Task: estimate the r2SCAN result for CuMoO4 (copper molybdate) [P-1].
Answer: m_h* (27° from b) 2.3 m₀, hole effective mass at 44° from the c* axis 5.8 m₀ and hole mass 44° off the c-axis 22 m₀

Task: estimate the r2SCAN result for SnInBa2O6 [Fm-3m].
Answer: magnetic moment 0.10 μB per atom

Task: estimate the r2SCAN+rVV10 result for IrCrTe4 [C2/m].
Answer: largest spin magnetic moment in an atom-centered sphere 3.05 μ_B

Q: What does r2SCAN give for Ag4Pt3 [C2/m]?
A: The intraband plasma frequency is 5.36 eV, the rms band velocity at the Fermi level is 6.60 ×10⁵ m/s, the resistivity–mean free path product (ρλ) is 12.3 ×10⁻¹⁶ Ω m², the lowest Drude plasma frequency is 4.25 eV, the ħω_p (max) is 6.44 eV and the best-axis ρλ is 8.76 ×10⁻¹⁶ Ω m².